{"compound": "ordered Cs0.5Rb0.5SrCl3", "space_group": "Amm2, orthorhombic", "method": "mBJ", "remark": "doubtful", "hole conductivity effective mass (directional harmonic mean) [m₀]": 3.073}